First-principles data

Formula; Space group; System; Theory; Remark; Result
GaAlAg2S4; P3m1, No. 156; (1+1) SL; DFT-PBEsol; -; "hole effective mass m_h* harmonically averaged over directions 0.614 m_e; VRH shear modulus G 31.19 GPa; E_Hill 83.55 GPa; elastic stiffness c11 126.6 GPa; elastic stiffness c12 56.17 GPa; elastic stiffness c13 58.50 GPa"
ZrRb2I6; Fm-3m, No. 225; -; AK13; doubtful; hole effective mass m_h* harmonically averaged over directions 1.389 m_e
NaRhSe2; R-3m; -; DFT-r2SCAN; -; hole effective mass m_h* harmonically averaged over directions 1.632 m_e
ordered Mg0.5Cd0.5Se; I-42d, No. 122; -; DFT-HSE06; -; hole effective mass m_h* harmonically averaged over directions 0.418 m_e
PtNiO4; P-3m1, No. 164; (3+3) SL; r²SCAN+rVV10; -; hole effective mass m_h* harmonically averaged over directions 2.549 m_e
HgMgCd4Se4Te2; Pmn2_1, No. 31; (2+2) SL; DFT-HSE06; -; hole effective mass m_h* harmonically averaged over directions 0.252 m_e
KRbCu2C4; P4/mmm; 1 + 1 superlattice; DFT-HSE06; -; hole effective mass m_h* harmonically averaged over directions 1.040 m_e
AuAgRb2C4; Pmmm, No. 47; (1+1) SL; AK13; doubtful; hole effective mass m_h* harmonically averaged over directions 0.873 m_e
SiGeSe2S2; P1, No. 1; (1+1) SL; vdW-DF-C09; doubtful; hole effective mass m_h* harmonically averaged over directions 0.636 m_e
AgLi3H4Se4; P2, No. 3; -; optB88-vdW; -; hole effective mass m_h* harmonically averaged over directions 0.746 m_e
RhAlK2SeS3; Cm, No. 8; (2+2) SL; DFT-HSE06; -; hole effective mass m_h* harmonically averaged over directions 0.732 m_e
BiLuO4; C2/c, No. 15; -; DFT-HSE06; doubtful: the cell may not be fully relaxed; hole effective mass m_h* harmonically averaged over directions 3.511 m_e
Zn2RbCsP2; P-3m1, No. 164; -; SCAN+rVV10; -; hole effective mass m_h* harmonically averaged over directions 0.210 m_e
PbSnO2; Pm, No. 6; (1+1) SL; rev-vdW-DF2; -; hole effective mass m_h* harmonically averaged over directions 1.407 m_e
GaAlS2Te; Imm2, No. 44; (1+1) SL; DFT-r2SCAN; doubtful: two programs disagree under PBEsol; hole effective mass m_h* harmonically averaged over directions 1.682 m_e
NaBC; P6_3/mmc, No. 194; -; DFT-r2SCAN; doubtful; hole effective mass m_h* harmonically averaged over directions 0.533 m_e
Ni2IrCoV2Si6; Pm, No. 6; (1+1) SL; r²SCAN+rVV10; doubtful: the gap is so narrow that the bands may be inverted; hole effective mass m_h* harmonically averaged over directions 1.499 m_e
Li2SrO2; I4_1/amd, No. 141; -; optB88-vdW; doubtful; hole effective mass m_h* harmonically averaged over directions 1.746 m_e
Ba2H2O2BrCl; P3m1, No. 156; (2+2) SL; optPBE-vdW; doubtful; hole effective mass m_h* harmonically averaged over directions 2.232 m_e
InGaV2O8; P2; 1 + 1 superlattice; DFT-PBEsol; -; hole effective mass m_h* harmonically averaged over directions 1.105 m_e
GaAl2InAsPSb2; P1, No. 1; (2+2) SL; DFT-PBEsol; -; hole effective mass m_h* harmonically averaged over directions 0.141 m_e
FeAgCl3I; P1, No. 1; -; DFT-PBEsol; -; "hole effective mass m_h* harmonically averaged over directions 1.068 m_e; maximum spin magnetic moment on a single atom 3.573 μB"
RuPS; P2_1/c, No. 14; -; DFT-r2SCAN; -; hole effective mass m_h* harmonically averaged over directions 0.694 m_e
InKAs; C2/m, No. 12; -; MS0; -; hole effective mass m_h* harmonically averaged over directions 0.776 m_e